CsPrS2 (space group R-3m) by r2SCAN+rVV10 => specific isochoric heat capacity cv at T = 298 K 0.281 J/(g K)
cubic LiF (lithium fluoride) (space group Fm-3m) by r2SCAN => highest polar longitudinal optical phonon frequency 659 cm^-1; vs experiment: zone-centre LO phonon = 662 cm⁻¹ (cubic)